Copper at the hafnium position in ordered Hf0.5Zr0.5O2 in No. 7 (net magnetization 3 μB (q = +2), 4 μB (q = +1), metastable geometry for q = +1) was studied in HISS (remark: the same atoms are lower as another defect; one charge is never the lowest (negative U); the host also self-traps holes; such barriers missed their lab check, and real ones can be far lower), where its classical hole capture barrier at charge +1 from the configuration coordinate diagram equals 0.00 eV and its non-radiative hole-capture barrier by Marcus theory, starting from charge state +1 equals 0.00 eV.
Within HSE06, interstitial C in 4H-SiC in P63mc (net spin 2 μB at charge 0 and 1 μB at charge -1, in a metastable form at charge 0) (remark: such barriers missed their lab check, and real ones can be far lower) is found to have a classical electron capture barrier at charge 0 from the configuration coordinate diagram of 0.01 eV, a Marcus electron-capture barrier, q = 0 of 0.02 eV and a non-radiative hole-capture barrier by Marcus theory, starting from charge state -1 of 0.61 eV.
A complex of the gallium vacancy and fluorine at the nitrogen position in wurtzite GaN in No. 186 (spin-polarized, total moment 1 μB at charge state +2 and 2 μB at charge state +1) was studied in r2SCAN (remark: the spin is unsure; may be a broken-symmetry spin state; one charge would lose its carrier to a band; such barriers missed their lab check, and real ones can be far lower), where its classical hole capture barrier at charge +1 from the configuration coordinate diagram equals 0.15 eV and its non-radiative hole-capture barrier by Marcus theory, starting from charge state +1 equals 0.15 eV.
Within HSE06, manganese at the lanthanum position in A-La2O3 (spin-polarized, total moment 2 μB at charge state +2 and 3 μB at charge state +1) (remark: one charge is never the lowest (negative U); the carrier changes its orbital on the way; from an extrapolated curve; such barriers missed their lab check, and real ones can be far lower) is found to have a classical electron capture barrier at charge +2 from the configuration coordinate diagram of 0.75 eV.
A silver interstitial in monoclinic HfO2 (spin-polarized, total moment 1 μB at charge state 0 and 0 μB at charge state -1) was studied in HISS (remark: one charge is never the lowest (negative U); one vibration describes it poorly; such barriers missed their lab check, and real ones can be far lower), where its classical electron capture barrier at charge 0 from the configuration coordinate diagram equals 0.00 eV and its Marcus electron-capture barrier, q = 0 equals 0.00 eV.
Ge on Si's site next to a vacancy of N in beta-Si3N4 in P63/m (on the N site with 3 Si neighbours at a mean 1.74 Å, net spin 1 μB at charge -2 and 0 μB at charge -3, in a metastable form at charge -3) was studied in DD-r2SCAN (remark: such barriers missed their lab check, and real ones can be far lower), where its classical electron capture barrier at charge -2 from the configuration coordinate diagram equals 0.05 eV and its Marcus electron-capture barrier, q = -2 equals 0.03 eV.
Fe on Si's site in diamond cubic Si in Fd-3m (net spin 3 μB at charge +1 and 4 μB at charge 0) was studied in HSE06 (remark: the spin is unsure; the carrier changes its orbital on the way; from an extrapolated curve; such barriers missed their lab check, and real ones can be far lower), where its classical hole capture barrier at charge 0 from the configuration coordinate diagram equals 0.01 eV.
Tellurium at the oxygen position in monoclinic ZrO2 in No. 14 (O site with 4 Zr ligands, mean bond length 2.21 Å, net spin moment 0 μB when the charge is +6 and 1 μB when it is +5) was studied in DD-r2SCAN (remark: it has rearranged away from the named sites; one charge is never the lowest (negative U); an unsure charge correction; one vibration describes it poorly; the host also self-traps holes; such barriers missed their lab check, and real ones can be far lower), where its classical hole capture barrier at charge +5 from the configuration coordinate diagram equals 0.00 eV and its non-radiative hole-capture barrier by Marcus theory, starting from charge state +5 equals 0.01 eV.
A carbon interstitial in diamond-cubic Ge in No. 227 (spin-polarized, total moment 0 μB at charge state 0 and 1 μB at charge state -1) was studied in HSE06 (remark: the spin is unsure; a lower electronic state was found; the carrier changes its orbital on the way; one vibration describes it poorly; from an extrapolated curve; such barriers missed their lab check, and real ones can be far lower), where its classical electron capture barrier at charge 0 from the configuration coordinate diagram equals 0.30 eV.
A native gallium interstitial in InGaZnO4 in No. 10 (cation-ordered structure, total magnetic moment 1 μB for q = +2 and 0 μB for q = +1, metastable configuration at q = +2) was studied in HSE06 (remark: one charge is never the lowest (negative U); the same atoms are lower as another defect; such barriers missed their lab check, and real ones can be far lower), where its classical electron capture barrier at charge +2 from the configuration coordinate diagram equals 0.01 eV, its Marcus electron-capture barrier, q = +2 equals 0.02 eV, its classical hole capture barrier at charge +1 from the configuration coordinate diagram equals 0.73 eV and its non-radiative hole-capture barrier by Marcus theory, starting from charge state +1 equals 1.03 eV.
Within DD-r2SCAN, nickel at the silicon position in zinc-blende Si0.5Ge0.5 (atomically ordered alloy, net magnetization 2 μB/cell (q = 0), 1 μB/cell (q = -1)) (remark: the same atoms are lower as another defect; the spin is unsure; the carrier changes its orbital on the way; from an extrapolated curve; such barriers missed their lab check, and real ones can be far lower) is found to have a classical electron capture barrier at charge 0 from the configuration coordinate diagram of 0.26 eV and a classical hole capture barrier at charge -1 from the configuration coordinate diagram of 0.18 eV.
Hg on Ga's site in beta-Ga2O3 in C2/m (on the Ga site with 6 O neighbours at a mean 2.00 Å, net spin 2 μB at charge +1 and 1 μB at charge 0) was studied in HSE06 (remark: the host also self-traps holes; such barriers missed their lab check, and real ones can be far lower), where its classical hole capture barrier at charge 0 from the configuration coordinate diagram equals 0.04 eV and its non-radiative hole-capture barrier by Marcus theory, starting from charge state 0 equals 0.03 eV.